amorphous In-Ga-O with In:Ga = 2:1, O atom (bonded to 1 In and 2 Ga; 3.01 Å from the defect) at an O vacancy holding one H (charge -1; as H on metal; the missing O was bonded to 3 In and 1 Ga; nearest metals In at 1.9 Å, Ga at 2.1 Å, In at 2.1 Å, In at 2.6 Å and In at 3.3 Å) / DFT (r2SCAN) (remark: not checked against measurements; a learned potential made the glass; the structure isn't a minimum in HSE06; it may ionize in a larger cell; metals trap two of the electrons, and in HSE06 such forms are almost never as stable as charge +1; without the cell's charged background, about 0.2 eV higher per unit of positive charge; with the core hole its sign may differ) / initial-state O 1s binding-energy shift (relative to its element's mean in the defect-free film) 0.77 eV / initial-state O 1s binding-energy shift (relative to the same atom without the defect) 0.23 eV
amorphous In-Ga-Zn oxide (In:Ga:Zn = 3:1:2), O atom (bonded to 3 In and 1 Zn; 2.69 Å from the defect) at an O vacancy with one H 2.1 Å away (charge -1; as H on metal; the missing O was bonded to 3 In; the metals nearest to the vacant site are In at 1.8 Å, In at 2.1 Å, In at 2.5 Å, In at 3.7 Å and In at 3.7 Å) / DFT (r2SCAN) (remark: not checked against measurements; a learned potential made the glass; the structure isn't a minimum in HSE06; it may ionize in a larger cell; metals trap two of the electrons, and in HSE06 such forms are almost never as stable as charge +1; without the cell's charged background, about 0.2 eV higher per unit of positive charge; with the core hole its sign may differ) / initial-state O 1s binding-energy shift (relative to its element's mean in the defect-free film) -0.10 eV / initial-state O 1s binding-energy shift (relative to the same atom without the defect) 0.17 eV
amorphous Ga-Zn-O with Ga:Zn = 1:2, O atom (bonded to 2 Ga and 1 Zn; 2.67 Å from the defect) at interstitial H (charge -1; as a hydroxyl; nearest metals Ga at 2.4 Å, Ga at 2.6 Å, Zn at 2.6 Å, Zn at 2.8 Å and Zn at 3.0 Å) / DFT (r2SCAN) (remark: not checked against measurements; a learned potential made the glass; metals trap two of the electrons, and in HSE06 such forms are almost never as stable as charge +1; without the cell's charged background, about 0.2 eV higher per unit of positive charge; with the core hole its sign may differ) / initial-state O 1s binding-energy shift (relative to its element's mean in the defect-free film) -0.36 eV / initial-state O 1s binding-energy shift (relative to the same atom without the defect) -0.50 eV
amorphous In-Zn-O with In:Zn = 5:1, O atom (bonded to 3 In and 1 Zn; 3.89 Å from the defect) at an O vacancy with one H 4.1 Å away (charge +1; as H on metal; the missing O was bonded to 4 In; the metals nearest to the vacant site are In at 2.2 Å, In at 2.3 Å, In at 2.5 Å, In at 2.7 Å and Zn at 2.9 Å) / DFT (r2SCAN) (remark: not checked against measurements; a learned potential made the glass; without the cell's charged background, about 0.2 eV higher per unit of positive charge; with the core hole its sign may differ) / initial-state O 1s binding-energy shift (relative to its element's mean in the defect-free film) -0.53 eV / initial-state O 1s binding-energy shift (relative to the same atom without the defect) -0.03 eV
amorphous mixed oxide of indium, gallium and zinc in the atomic proportions 4:1:1, O atom (bonded to 4 In; 2.60 Å from the defect) at an O vacancy (charge +2; the missing O was bonded to 4 In; nearest metals In at 2.2 Å, In at 2.5 Å, In at 2.5 Å, In at 2.6 Å and In at 3.1 Å) / DFT (r2SCAN) (remark: not checked against measurements; a learned potential made the glass; without the cell's charged background, about 0.2 eV higher per unit of positive charge; with the core hole its sign may differ) / initial-state O 1s binding-energy shift (relative to its element's mean in the defect-free film) 0.51 eV / initial-state O 1s binding-energy shift (relative to the same atom without the defect) 0.59 eV
amorphous In-Zn-O with In:Zn = 1:3, O atom (bonded to 5 Zn; to 4 Zn without the defect; 2.65 Å from the defect) at interstitial H (charge -1; as H on metal; nearest metals Zn at 1.7 Å, Zn at 1.8 Å, Zn at 2.4 Å, Zn at 3.0 Å and Zn at 3.3 Å) / DFT (r2SCAN) (remark: not checked against measurements; a learned potential made the glass; it may ionize in a larger cell; usually not the lowest form at this charge; without the cell's charged background, about 0.2 eV higher per unit of positive charge; with the core hole its sign may differ) / initial-state O 1s binding-energy shift (relative to its element's mean in the defect-free film) -0.32 eV / initial-state O 1s binding-energy shift (relative to the same atom without the defect) -0.14 eV
amorphous In2O3, O atom (bonded to 3 In; 3.14 Å from the defect) at an O vacancy holding one H (charge +1; as H on metal; the missing O was bonded to 4 In; nearest metals In at 2.0 Å, In at 2.3 Å, In at 2.4 Å, In at 2.8 Å and In at 4.0 Å) / DFT (r2SCAN) (remark: not checked against measurements; a learned potential made the glass; without the cell's charged background, about 0.2 eV higher per unit of positive charge; with the core hole its sign may differ) / initial-state O 1s binding-energy shift (relative to its element's mean in the defect-free film) -0.55 eV / initial-state O 1s binding-energy shift (relative to the same atom without the defect) 0.14 eV
amorphous In-Zn-O with In:Zn = 1:5, O atom (bonded to 1 In and 3 Zn; 2.96 Å from the defect) at an O vacancy holding one H (charge +1; as H on metal; the missing O was bonded to 4 Zn; nearest metals Zn at 1.9 Å, Zn at 2.0 Å, Zn at 2.0 Å, Zn at 2.6 Å and In at 3.0 Å) / DFT (r2SCAN) (remark: not checked against measurements; a learned potential made the glass; without the cell's charged background, about 0.2 eV higher per unit of positive charge; with the core hole its sign may differ) / initial-state O 1s binding-energy shift (relative to its element's mean in the defect-free film) -0.04 eV / initial-state O 1s binding-energy shift (relative to the same atom without the defect) -0.01 eV
amorphous In-Ga-O with In:Ga = 3:1, O atom (bonded to 3 In and 1 Ga; 2.70 Å from the defect) at an O vacancy holding one H (charge -1; as H on metal; the missing O was bonded to 3 In and 1 Ga; nearest metals Ga at 1.7 Å, In at 1.9 Å, In at 2.4 Å, In at 2.5 Å and In at 3.6 Å) / DFT (r2SCAN) (remark: not checked against measurements; a learned potential made the glass; it may ionize in a larger cell; metals trap two of the electrons, and in HSE06 such forms are almost never as stable as charge +1; without the cell's charged background, about 0.2 eV higher per unit of positive charge; with the core hole its sign may differ) / initial-state O 1s binding-energy shift (relative to its element's mean in the defect-free film) 0.17 eV / initial-state O 1s binding-energy shift (relative to the same atom without the defect) -0.03 eV
amorphous In-Ga-O with In:Ga = 1:5, O atom (bonded to 3 Ga; 3.76 Å from the defect) at interstitial H (charge -1; as H on metal; nearest metals Ga at 1.5 Å, In at 2.5 Å, Ga at 2.8 Å, Ga at 2.9 Å and Ga at 3.2 Å) / DFT (r2SCAN) (remark: not checked against measurements; a learned potential made the glass; usually not the lowest form at this charge; without the cell's charged background, about 0.2 eV higher per unit of positive charge; with the core hole its sign may differ) / initial-state O 1s binding-energy shift (relative to its element's mean in the defect-free film) 0.17 eV / initial-state O 1s binding-energy shift (relative to the same atom without the defect) 0.15 eV
amorphous In-Ga-Zn oxide (In:Ga:Zn = 3:1:1), O atom (bonded to 2 In, 1 Ga and 1 Zn; 2.62 Å from the defect) at an O vacancy holding two H (charge +2; as one H on metal and a hydroxyl; the missing O was bonded to 1 In and 2 Ga; nearest metals Ga at 1.9 Å, Ga at 2.2 Å, In at 2.8 Å, In at 3.4 Å and In at 3.5 Å) / DFT (r2SCAN) (remark: not checked against measurements; a learned potential made the glass; without the cell's charged background, about 0.2 eV higher per unit of positive charge; with the core hole its sign may differ) / initial-state O 1s binding-energy shift (relative to its element's mean in the defect-free film) -0.54 eV / initial-state O 1s binding-energy shift (relative to the same atom without the defect) -0.16 eV
amorphous Ga-Zn-O with Ga:Zn = 2:1, O atom (bonded to 2 Ga and 1 Zn; 2.87 Å from the defect) at interstitial H (charge -1; as a hydroxyl; nearest metals Zn at 2.3 Å, Ga at 2.4 Å, Ga at 2.5 Å, Ga at 2.7 Å and Ga at 2.8 Å) / DFT (r2SCAN) (remark: not checked against measurements; a learned potential made the glass; metals trap two of the electrons; includes a lasting rearrangement of the glass; without the cell's charged background, about 0.2 eV higher per unit of positive charge; with the core hole its sign may differ) / initial-state O 1s binding-energy shift (relative to its element's mean in the defect-free film) 0.02 eV / initial-state O 1s binding-energy shift (relative to the same atom without the defect) 0.23 eV